Computed values

- Cd2PbS2Te (space group Imm2, No. 44): mBEEF formation energy -0.56 eV per atom